| compound | space group | functional | remark | result |
|---|---|---|---|---|
| Ti2W2Co2CuPt | Fmmm | DFT (r2SCAN) | - | average bond length from Cu to its 12 closest atoms 2.685 Å |
| AgCu3Ni | Cm | DFT (r2SCAN) | - | average bond length from Cu to its 12 closest atoms 2.593 Å; average bond length from Ag to its 12 closest atoms 2.614 Å |
| Cu5Sn | C2/m | DFT-PBEsol | - | average bond length from Cu to its 12 closest atoms 2.632 Å |
| Cd2CuTi6 | Fmmm | DFT (r2SCAN) | - | average bond length from Cu to its 12 closest atoms 2.921 Å |
| V2Cu3Pd3 | C222 | DFT (r2SCAN) | not the ground state | average bond length from Cu to its 12 closest atoms 2.668 Å |
| AgAl4Cu3Mg4 | P2/m | DFT (r2SCAN) | - | average bond length from Cu to its 12 closest atoms 2.793 Å; average bond length from Ag to its 12 closest atoms 2.828 Å |
| Zr3Cu2AuGa3Sn3 | P-1 | DFT-PBEsol | - | average bond length from Cu to its 12 closest atoms 2.933 Å |
| NiCuAg3 | Cm | DFT (r2SCAN) | - | average bond length from Cu to its 12 closest atoms 2.742 Å; average bond length from Ag to its 12 closest atoms 2.758 Å |
| CuNbNi6 | Cmmm | DFT (r2SCAN) | - | average bond length from Cu to its 12 closest atoms 2.512 Å |
| Co3CuNi2Pt6 | C2/m | DFT (r2SCAN) | - | average bond length from Cu to its 12 closest atoms 2.674 Å; average bond length from Ni to its 12 closest atoms 2.671 Å |